Calculated properties

At the PBE+D3(BJ) level, a two-dimensional crystal of indium sulfide (InS) (P6₃/mmc) (thickness of 2 layers) shows a nearest-neighbor distance averaged over all atoms of 2.529 angstrom, a height difference Δz between the highest and lowest atoms of 13.29 angstrom and an average spacing between adjacent layers of 8.106 angstrom.
At the PBEsol level, a (11-20)-oriented surface of magnesium cadmium zinc telluride (MgCd₃ZnTe₅) (R3m) (6.8 Å thick film) shows a nearest-neighbor distance averaged over all atoms of 2.713 angstrom, a z_max − z_min of the slab's atomic positions of 5.017 angstrom and a shortest nearest-neighbor distance of 2.577 angstrom.
According to r2SCAN, a (010)-oriented surface of hafnium titanium sulfide (HfTiS₄) (Pc) (6.2 Å thick film) has a nearest-neighbor distance averaged over all atoms of 2.349 angstrom, a z_max − z_min of the slab's atomic positions of 5.501 angstrom and a shortest nearest-neighbor distance of 2.244 angstrom.
According to PBE, the (101) surface of SrRh2Ge2 (I4/mmm) (3.9 Å film) has a nearest-neighbor distance averaged over all atoms of 2.558 angstrom, a z_max − z_min of the slab's atomic positions of 3.310 angstrom and a shortest nearest-neighbor distance of 2.350 angstrom.
According to PBE, the (110) surface of Sr2SnBiP2 (P4mm) (6.3 Å film) has a nearest-neighbor distance averaged over all atoms of 2.693 angstrom, a z_max − z_min of the slab's atomic positions of 3.764 angstrom and a shortest nearest-neighbor distance of 2.500 angstrom.
According to PBE+D3(BJ), a two-dimensional crystal of hafnium niobium sulfide (HfNbS₄) (P2/m) (thickness of 2 layers) has a nearest-neighbor distance averaged over all atoms of 2.487 angstrom, a height difference Δz between the highest and lowest atoms of 8.789 angstrom and an average spacing between adjacent layers of 5.754 angstrom.
At the PBE level, a (11-20)-oriented surface of hafnium niobium nitride (HfNbN₂) (P-6m2) (9.1 Å thick film) shows a nearest-neighbor distance averaged over all atoms of 2.147 angstrom, a z_max − z_min of the slab's atomic positions of 7.644 angstrom and a shortest nearest-neighbor distance of 2.031 angstrom.
According to r2SCAN, the marcasite-type FeSe₂(100) surface (21.2 Å thick film) has a nearest-neighbor distance averaged over all atoms of 2.337 angstrom, a z_max − z_min of the slab's atomic positions of 21.10 angstrom and a shortest nearest-neighbor distance of 2.244 angstrom.